{"compound": "adsorbed CO2 on Rh(111) with preadsorbed F at 11.9 atoms/nm²", "system": "simulation cell of 1.01 nm² in the surface plane", "method": "rev-vdW-DF2", "smallest bond length between O of the adsorbate and Rh of the surface [Å]": 2.18, "d_max(O-C) within the adsorbate [Å]": 1.19}